Computed values

[a mean-field microkinetic model on RPBE//rev-vdW-DF2 (worse than guessing on published processes)] TaSi2-on-TaSi2(10-12) thermal ALD (Si-terminated starting surface, Ta(CH3O)5 pulse, then SiHCl3 pulse, then H2 pulse), doses: 10 Pa for 2 s then 100 Pa for 10 s then 100 Pa for 10 s, with 5 s purges (remark: this model missed its lab check; growth from the precursor alone may be false; the model has no sink for the precursor's carbon, so any that stays limits growth; saturation is unsure, as dense layers rebuild the surface; no growth of TaSi2; that may be false, as this functional puts deposition too far uphill; not yet steady): net Si deposition per ALD cycle at 400 °C = -0.0060 atoms/nm², net Ta deposition per ALD cycle at 400 °C = 0.00 atoms/nm²
[PBEsol] hydrogen-terminated silicon (100)-(2×1) with one hydrogen atom at each end of every dimer, band of the C-C stretch of CH3 bonded to C (mixed with the wag of CH2 bonded to C and Si; one mode per cell) at the reacting site after the step Si-H* + Si(nPr)(OMe)3 → Si-Si(nPr)(OMe)2* + MeOH, cell covering 1.2 square nanometres (remark: not checked against measurements; the product may have lower forms; rough, from few k-points): in-plane IR intensity per cell (x + y) = 17 km/mol
[rev-vdW-DF2 with HSE06 band edges] tetragonal O3PbTi (#99), substitutional Ta impurity at the Ti site, each chemical potential set to the energy per atom of the pure element (remark: not checked against measurements): defect formation energy with EF halfway between the VBM and CBM = 0.22 eV, equilibrium charge state for a mid-gap Fermi level = 1 e
[r2SCAN] Si2Ti (#70), structure type C54, axis convention c > a > b, tensile axis [100], other σij = 0: smallest Christoffel matrix eigenvalue ρv² over all directions at 10% tensile strain = 54.5 GPa
[r2SCAN with semicore states] low-density amorphous structure of InGaZnO4 at 4.75 grams per cubic centimetre, Ga atom (bonded to 4 O at 1.82 to 1.88 Å), defect-free quenched configuration #5 (remark: such values missed their lab check; a learned potential made the glass): NQCC C_Q for Ga-71 = 16.2 MHz
[r2SCAN+rVV10] otherwise H-covered 4H-SiC(11-20), reaction SiH2Cl2(g) → SiHCl2* + H* (dissociative adsorption; SiHCl2 goes to the C atom and H to the Si atom) at two bonded surface atoms (bare Si and bare C), 1.07 nm² cell: Bader charge of the reacting C atom at the transition state = -2.79 e, Bader charge of the reacting H atom at the transition state = -0.76 e
[B3LYP-D4/C-PCM] the intermediate in the aqueous oxidation of the Ge-Ge bond of Ge(GeH3)F2-GeH3 (a cluster model of germanium) by H2O2, 3 further explicit waters, etchant at 1 mol/L, multistep oxidation; at this point: adduct: germanium–germanium separation along the bond to the leaving group = 2.445 Å, new Ge–O bond length = 1.921 Å, ∠(new ligand–central atom–leaving group) = 114 deg
[transition-state theory on ωB97M-V//r2SCAN+rVV10] amorphous TiO2 surface with an OH density of 4.1 nm⁻², tricarbonyl(trimethylenemethane)ruthenium adsorbed on a full inhibitor layer of acetylacetone (enol) (bound by Hacac + OH* → C5H7O2* + H2O; 2.0 per nm²), 1.46 nm² supercell, gas pressure 10 Pa (remark: not checked against measurements; one patch of a glass that a learned potential made; with estimated vibrations): log10 of the equilibrium site occupancy (fraction of sites) by the intact molecule at 250 °C, neglecting reactions = -6.0
[r2SCAN] α-Al2O3 (#167), substitutional N impurity at the O site neighboring a H interstitial defect, charge +1, C1 symmetry, local vibrational mode: the highest of 2, mainly a stretch of N-H: Δω_harm (H→D at the defect) = -896.3 cm-1, H/D wavenumber ratio in the harmonic approximation on deuteration of the defect = 1.373, change in harmonic vibrational frequency on ¹⁵N labelling of the ¹⁴N atom of the defect = -6.5 cm-1
[r2SCAN+rVV10] a-SiCN:H with 39 at.% H (modeled as Si36N22C28H54), reaction Si-CH3 + HF → Si-F + CH4 of one molecule with one Si-CH3 bond, at one 1.87 Å bond picked as typical, with the attacked Si bonded to 1 H and 3 C, and the leaving C to 3 H and 1 Si at angles of 105°, 113° and 114° to the bond, at the transition state (remark: the glass is a bond-switching model): imaginary vibrational frequency with the remaining glass atoms frozen = 518 cm-1, Si–C distance (attacked atom to leaving atom) = 2.16 Å, Si···F separation of the attacked centre and the guest molecule's F = 2.26 Å, separation of the migrating hydrogen from the molecule-derived fluorine = 1.29 Å, separation between the departing carbon and the hydrogen being transferred = 1.26 Å
[HSE06] near-interface H interstitial at Al2O3 on GaN(0001), 1.3 Å from interface 1 on the GaN side, Ga-polar GaN(0001)/Al2O3, bound to 1 N in the +1 charge state and 1 Ga in the -1 state (remark: one site in one model; its depth differs with its charge; this method missed its lab check): +1/-1 trap level above the GaN valence band edge = 2.57 eV, depth of the (+1/-1) level below the GaN conduction band minimum = 0.64 eV, E(+1/-1) − EV, with EV of amorphous Al2O3 = 2.98 eV, (+1/-1) charge transition level below the CBM of amorphous Al2O3 = 2.46 eV
[transition-state theory on r2SCAN+rVV10] glassy SiO2 of low density, one HF molecule, bottleneck of one cell, d(center–nearest atom) = 2.9 Å in the unperturbed host, guest–host d_min = 2.25 Å for H···O (remark: not checked against measurements; the glass is a bond-switching model; may hold only below about 10^4 Pa; a lower path may be missing; uncertain by an order of magnitude or more; a real film may be far more permeable): log₁₀ gas permeability in mol·m/(m²·s·Pa), that cell, dilute limit, 25 °C = -9.9